DFT results

crystal	case	method	remark	free-surface segregation energy from a substitutional site in bulk Ru (negative if bound) (solute left where the cleavage finds it) [eV]
Cl in hcp Ru at the symmetric tilt grain boundary with boundary plane (10-13) and rotation axis [1-210]	Γ = 1/0.67 atoms/nm²	r²SCAN	not checked against measurements; the host has moments that may be an artifact	-5.75